First-principles data

Rb2Al2SeS3 in Pm, monoclinic by PBEsol -> RbAlS2–RbAlSe2 mixing energy (Ama2 endmembers as reference) -1.575 meV/atom